Calculated properties

| Crystal | System | Method | Remark | Net spin on all the La atoms [electrons] | Net spin on all the O atoms [electrons] |
|---|---|---|---|---|---|
| A-type lanthanum oxide | native O interstitial ($\mathrm{O_{i}}$), q = +1, S = 1/2, approximately C$_i$ symmetry | PBEsol on HSE06 geometries | this charge is never the stable one | 0.03 | 0.97 |